When the (001) surface of Cu3Al (space group Pmmn) (9.0 Å film) is calculated with GGA-PBE, the surface energy σ is 1.3 J/m2.